HSE predicts that MgNb6O16 [P1, No. 1] has a calculated band-gap energy of 3.77 eV.

Ziman's formula (on r2SCAN's electron-phonon coupling, with PBEsol's spin-orbit correction) gives Mg2PtAg [Fm-3m, No. 225] (spin-orbit: if heavy) a phonon-limited TCR at room temperature (r2SCAN, including any SOC correction) of 0.352 % per K.